DFT results

We ran r2SCAN-D4//ωB97X-D3(BJ) on the gas-phase ion-pair formation e⁻ + HiPr-amd → CH3CHNC(CH3)NHCH(CH3)2⁺ + CH3⁻ + e⁻ (parent molecule: N,N'-diisopropylacetamidine) (remark: not checked against measurements) and found that its thermochemical threshold energy at 0 K is 8.22 eV. We ran harmonic transition-state theory on RPBE//rev-vdW-DF2 on the TiSi(210) surface reaction SiH₂* → SiH* + H* (Si-terminated slab, cell edges b < c < a) and found that its log10 of the forward rate constant in s⁻¹ (200 °C) is 7.5, its log10 of the forward rate constant in s⁻¹ (300 °C) is 8.6, its log10 of the forward rate constant in s⁻¹ (400 °C) is 9.3 and its log10 of the backward rate constant in s⁻¹ (300 °C, per site at unit coverages) is 11.1.